Simulation summary

HSE06 run on monoclinic HfO2, tantalum-nitrogen pair (Ta_Hf–N_i), charge +1, spin 1/2, about C1 symmetry, nucleus: N with 1 O at 1.34 Å, 1 Ta at 2.10 Å and 2 Hf at 2.20 to 2.44 Å, part of the defect and with the most spin (remark: this charge is never the stable one) finished: ¹⁴N HFC principal value Aii (lowest in magnitude) = -10.4 MHz, nitrogen-14 hyperfine interaction tensor eigenvalue with the middle absolute value = -13.2 MHz, principal ¹⁴N hyperfine coupling constant of largest magnitude = 75.8 MHz, core spin-polarisation contribution to the ¹⁴N Fermi contact term = -29.2 MHz
RPBE//rev-vdW-DF2 run on NH3-covered Al/Ru-terminated RuAl(110), 1.01 nm² cell (remark: not checked against measurements) finished: average adsorption energy per adsorbate at a coverage of 7.9 nm⁻² (negative if bound) = -0.01 eV
r²SCAN+rVV10 run on isolated TiO2(101) slab of 6 cation layers cleaved from bulk anatase (I41/amd), 2×1 cell, bare, doped with 1 Zn for Ti and 1 O vacancy per 39 Å² cell, dopants in the middle layers (remark: not checked against measurements) finished: solution energy (taking up wurtzite ZnO and giving off rutile TiO2) = 1.883 eV per Zn, magnitude of the change in the vacuum-level step ΔE_vac due to doping = 0.08 eV
HISS run on C on O's site near the interface of amorphous Al2O3 on bixbyite In2O3(001), 6.2 Å into the bixbyite In2O3 from interface 1 (remark: one site in one model; a metastable level in HSE06; includes a wider rearrangement of the stack; the same calculation in HSE06 missed its lab check) finished: charge-transition level (+3/+2) above the valence band edge of bixbyite In2O3 = 2.81 eV
harmonic transition-state theory on r²SCAN+rVV10//rev-vdW-DF2 run on *O3 → *O2 + *O on CH2CHCH2*-precovered Ir(211), 1.8 CH2CHCH2* nm⁻², 1.09 nm² cell (remark: the same calculation in rev-vdW-DF2 missed its lab check on clean surfaces' barriers; no saddle, as the path falls straight to the products) finished: log10(k_rev/s⁻¹) at 300 °C, per site at unit coverages = -12.2, decadic logarithm of the reactive sticking coefficient at 300 °C in the absence of blocking by the layer = 0.0
rev-vdW-DF2//r²SCAN+rVV10 run on hydrogen-terminated germanium (110) with one Ge-H bond per top-layer atom, etch step (*Ge)(*GeH)2GeF + HF(g) + HF(g) → (*GeH)2GeF2 + *GeH + HF(g) (HF breaking the Ge-Ge back bond, with a second HF as the proton's relay), 1.36 nm² cell (remark: not checked against measurements) finished: total adsorption energy of the two co-adsorbed reactants (negative for exothermic adsorption) = -0.87 eV, reaction energy from separated reactants to separated products = 0.00 eV, energy of reaction from infinitely separated reactants to surface-bound products prior to desorption = -0.38 eV, energy required to desorb the volatile reaction product = 0.37 eV
HSE06 ΔSCF on r²SCAN geometries run on indium gallium oxide (amorphous, 2 In per 1 Ga), Ga atom (neighbours O at 1.82, 1.83, 1.83 and 1.94 Å; nearest metal Ga at 3.00 Å; 3.17 Å from the defect) at interstitial H (charge +1; as a hydroxyl; nearest metals In at 2.5 Å, In at 2.6 Å, In at 2.7 Å, In at 2.7 Å and Ga at 3.2 Å) (remark: not checked against measurements; a learned potential made the glass; without the cell's charged background, about 0.2 eV higher per unit of positive charge) finished: Ga 2p binding energy relative to the average for gallium in the defect-free film = 0.38 eV
r²SCAN+rVV10 run on (101)-oriented alpha-cristobalite SiO2 with 4.9 Q3 Si-OH surface sites per nm², band of the Si-O stretch of OH bonded to Si (mixed with the bend of OH bonded to Si; motion of the slab's own bonds; the higher in wavenumber of 2 such; one mode per cell) at the reacting site before the step O-MoOCl3* + H2S → O-MoOCl2(SH)* + HCl (earlier: MoOCl4 binds at O-H and loses Cl as HCl), 1.6 nm² cell (remark: not checked against measurements) finished: IR band intensity per simulation cell (electric field along the surface normal) = 13 km/mol